Computed values

1. adsorbed Ni cluster of size n = 3 on Co(0001), lowest flat-lying form: RPBE closest Ni···Ni contact within the cluster 2.44 angstrom, shortest distance to a surface Co atom 2.37 angstrom, Bader charge transfer from the cluster to the support (positive when the cluster loses electrons) -0.11 e, cluster-projected net spin moment, Hirshfeld scheme 2.7 μ_B, cluster–substrate binding energy excluding the relaxation of the detached cluster (positive = bound) 6.38 eV
2. supported Ni_5 cluster on bare ZrN(100), lowest flat-lying form: r2SCAN+rVV10 (remark: the flat form isn't level) closest Ni···Ni contact within the cluster 2.28 angstrom, shortest distance to a surface N atom 1.85 angstrom, Bader charge transfer from the cluster to the support (positive when the cluster loses electrons) -1.24 e, cluster-projected net spin moment, Hirshfeld scheme 2.3 μ_B, cluster–substrate binding energy excluding the relaxation of the detached cluster (positive = bound) 10.90 eV
3. Ni_4 cluster on monolayer MoSe2, lowest heaped or upright form: r2SCAN+rVV10 closest Ni···Ni contact within the cluster 2.33 angstrom, shortest distance to a surface Se atom 2.22 angstrom, Bader charge transfer from the cluster to the support (positive when the cluster loses electrons) 0.58 e, cluster-projected net spin moment, Hirshfeld scheme 0.5 μ_B, cluster–substrate binding energy excluding the relaxation of the detached cluster (positive = bound) 5.72 eV
4. Ni cluster with 6 atoms on θ-TaN(0001), the next N sites being fully occupied by NH, lowest heaped or upright form: DFT-PBEsol (remark: the program warned about an electronic state; an idealized termination) closest Ni···Ni contact within the cluster 2.23 angstrom, shortest distance to a surface N atom 1.92 angstrom, Bader charge transfer from the cluster to the support (positive when the cluster loses electrons) 0.78 e, cluster-projected net spin moment, Hirshfeld scheme 4.2 μ_B, cluster–substrate binding energy excluding the relaxation of the detached cluster (positive = bound) 3.84 eV
5. adsorbed Ni cluster of size n = 4 on Ru(0001), lowest heaped or upright form: r2SCAN+rVV10 closest Ni···Ni contact within the cluster 2.29 angstrom, shortest distance to a surface Ru atom 2.47 angstrom, Bader charge transfer from the cluster to the support (positive when the cluster loses electrons) 0.22 e, cluster-projected net spin moment, Hirshfeld scheme 3.8 μ_B, cluster–substrate binding energy excluding the relaxation of the detached cluster (positive = bound) 8.92 eV
6. a 4-atom Ni cluster on bare TiN(111), ending in Ti, lowest heaped or upright form: DFT-PBEsol (remark: the slab's magnetism may be an artefact) closest Ni···Ni contact within the cluster 2.27 angstrom, shortest distance to a surface Ti atom 2.35 angstrom, Bader charge transfer from the cluster to the support (positive when the cluster loses electrons) -2.32 e, cluster-projected net spin moment, Hirshfeld scheme 0.1 μ_B, cluster–substrate binding energy excluding the relaxation of the detached cluster (positive = bound) 11.33 eV
7. Ni_6 on hydroxylated α-Al2O3(0001) (15.3 bridging OH nm⁻²), lowest flat-lying form: r2SCAN+rVV10 (remark: the flat form isn't level) closest Ni···Ni contact within the cluster 2.24 angstrom, shortest distance to a surface O atom 1.99 angstrom, Bader charge transfer from the cluster to the support (positive when the cluster loses electrons) 0.06 e, cluster-projected net spin moment, Hirshfeld scheme 6.0 μ_B, cluster–substrate binding energy excluding the relaxation of the detached cluster (positive = bound) 3.84 eV
8. m-HfO2(-111)-supported Ni_4 cluster (bare support), lowest flat-lying form: r2SCAN+rVV10 closest Ni···Ni contact within the cluster 2.26 angstrom, shortest distance to a surface O atom 1.88 angstrom, Bader charge transfer from the cluster to the support (positive when the cluster loses electrons) 0.34 e, cluster-projected net spin moment, Hirshfeld scheme 0.0 μ_B, cluster–substrate binding energy excluding the relaxation of the detached cluster (positive = bound) 5.71 eV
9. adsorbed Ni cluster of size n = 5 on Cu(111), lowest flat-lying form: r2SCAN+rVV10 closest Ni···Ni contact within the cluster 2.32 angstrom, shortest distance to a surface Cu atom 2.38 angstrom, Bader charge transfer from the cluster to the support (positive when the cluster loses electrons) 0.05 e, cluster-projected net spin moment, Hirshfeld scheme 4.4 μ_B, cluster–substrate binding energy excluding the relaxation of the detached cluster (positive = bound) 9.04 eV
10. a 5-atom Ni cluster on monolayer WSe2, lowest heaped or upright form: r2SCAN+rVV10 closest Ni···Ni contact within the cluster 2.22 angstrom, shortest distance to a surface Se atom 2.23 angstrom, Bader charge transfer from the cluster to the support (positive when the cluster loses electrons) 0.49 e, cluster-projected net spin moment, Hirshfeld scheme 2.3 μ_B, cluster–substrate binding energy excluding the relaxation of the detached cluster (positive = bound) 4.03 eV
11. Ni_4 cluster on monolayer MoS2, lowest flat-lying form: r2SCAN+rVV10 closest Ni···Ni contact within the cluster 2.99 angstrom, shortest distance to a surface S atom 2.05 angstrom, Bader charge transfer from the cluster to the support (positive when the cluster loses electrons) 1.39 e, cluster-projected net spin moment, Hirshfeld scheme 0.0 μ_B, cluster–substrate binding energy excluding the relaxation of the detached cluster (positive = bound) 9.66 eV
12. Ni_5 cluster on monolayer WS2, lowest flat-lying form: r2SCAN+rVV10 closest Ni···Ni contact within the cluster 3.00 angstrom, shortest distance to a surface S atom 2.06 angstrom, Bader charge transfer from the cluster to the support (positive when the cluster loses electrons) 1.58 e, cluster-projected net spin moment, Hirshfeld scheme 0.0 μ_B, cluster–substrate binding energy excluding the relaxation of the detached cluster (positive = bound) 10.40 eV
13. supported Ni_5 cluster on bare GaN(10-10), lowest heaped or upright form: r2SCAN+rVV10 (remark: the program warned about an electronic state) closest Ni···Ni contact within the cluster 2.25 angstrom, shortest distance to a surface N atom 1.98 angstrom, Bader charge transfer from the cluster to the support (positive when the cluster loses electrons) 0.57 e, cluster-projected net spin moment, Hirshfeld scheme 0.0 μ_B, cluster–substrate binding energy excluding the relaxation of the detached cluster (positive = bound) 8.13 eV
14. 3-atom Ni cluster adsorbed on Si(111) whose top Si atoms each carry one CH3, lowest flat-lying form: r2SCAN+rVV10 (remark: an atom lies within the surface; the flat form isn't level) closest Ni···Ni contact within the cluster 2.63 angstrom, shortest distance to a surface Si atom 2.24 angstrom, cluster-projected net spin moment, Hirshfeld scheme 0.0 μ_B, cluster–substrate binding energy excluding the relaxation of the detached cluster (positive = bound) 9.62 eV
15. a 4-atom Ni cluster on α-cristobalite SiO2(101) with 4.9 F per nm², lowest flat-lying form: r2SCAN+rVV10 closest Ni···Ni contact within the cluster 2.19 angstrom, shortest distance to a surface F atom 1.96 angstrom, Bader charge transfer from the cluster to the support (positive when the cluster loses electrons) 0.54 e, cluster-projected net spin moment, Hirshfeld scheme 2.0 μ_B, cluster–substrate binding energy excluding the relaxation of the detached cluster (positive = bound) 1.24 eV
16. Ni_2 cluster on uncovered β-Mo2N(001), lowest flat-lying form: DFT-PBEsol closest Ni···Ni contact within the cluster 2.32 angstrom, shortest distance to a surface N atom 1.78 angstrom, Bader charge transfer from the cluster to the support (positive when the cluster loses electrons) -0.43 e, cluster-projected net spin moment, Hirshfeld scheme 0.0 μ_B, cluster–substrate binding energy excluding the relaxation of the detached cluster (positive = bound) 6.61 eV
17. Ni_2 on one layer of hexagonal BN (h-BN), lowest flat-lying form: r2SCAN+rVV10 closest Ni···Ni contact within the cluster 2.22 angstrom, shortest distance to a surface N atom 2.00 angstrom, Bader charge transfer from the cluster to the support (positive when the cluster loses electrons) 0.17 e, cluster-projected net spin moment, Hirshfeld scheme 2.0 μ_B, cluster–substrate binding energy excluding the relaxation of the detached cluster (positive = bound) 1.15 eV
18. supported Ni_6 cluster on bare MgO(100), lowest flat-lying form: r2SCAN+rVV10 (remark: the flat form isn't level) closest Ni···Ni contact within the cluster 2.22 angstrom, shortest distance to a surface O atom 1.94 angstrom, Bader charge transfer from the cluster to the support (positive when the cluster loses electrons) -0.46 e, cluster-projected net spin moment, Hirshfeld scheme 6.1 μ_B, cluster–substrate binding energy excluding the relaxation of the detached cluster (positive = bound) 4.77 eV
19. adsorbed Ni3 cluster on the basal plane of monolayer 1T-HfS2, lowest heaped or upright form: r2SCAN+rVV10 closest Ni···Ni contact within the cluster 2.30 angstrom, shortest distance to a surface S atom 2.13 angstrom, Bader charge transfer from the cluster to the support (positive when the cluster loses electrons) 0.51 e, cluster-projected net spin moment, Hirshfeld scheme 2.2 μ_B, cluster–substrate binding energy excluding the relaxation of the detached cluster (positive = bound) 5.16 eV